DFT results

Task: estimate the r2SCAN meta-GGA result for a SnGe$_{2}$Te$_{3}$(010) slab (Cm) (6.5 Å film).
Answer: ionization potential 4.9 eV

Task: estimate the PET-OMat-S+D3(BJ) (machine-learned potential) result for PbSnI4 (R-3m).
Answer: formation energy -0.9 eV per atom

Q: What does DFT (PBE) give for the (001) surface of Zr2GeSi3 (C2/m) (14.9 Å film)?
A: The surface energy is 1.3 J/m².

Task: estimate the r2SCAN+D3(BJ) result for an InGaZnO$_{4}$(11-20) slab (R3m) (6.6 Å film).
Answer: surface energy 1.4 J/m²

Task: estimate the DFT (PBEsol) result for a CuPt-ordered In$_{2}$AsSb(11-20) slab (R3m) (11.1 Å film).
Answer: electron affinity 4.2 eV

Task: estimate the SCAN result for a GeSc$_{2}$Te$_{4}$(100) slab (I-4m2) (8.7 Å film) (remark: doubtful: it includes the strain energy of another functional's geometry).
Answer: surface energy 0.3 J/m²

Q: What does DFT-LDA give for neutral antisite C on the N sublattice (site 1 of 2) in Ta$_{6}$CN$_{2}$ (P312) (27-atom cell, from the pure elements)?
A: The formation energy is 1.8 eV.

Task: estimate the DFT (PBEsol) result for Ge-site P in FeSi-type RuGe (1 in 16).
Answer: lattice constant a 4.827 Å, mean distance from the doped site to its 13 nearest neighbours 2.764 Å and change in volume per atom -0.233 %